Calculated properties

r²SCAN+D4 predicts that GeSi2As in P-3m1 (temperature: 300) has a r2SCAN BTE lattice thermal conductivity along c at 300 K of 3.12 W/m·K.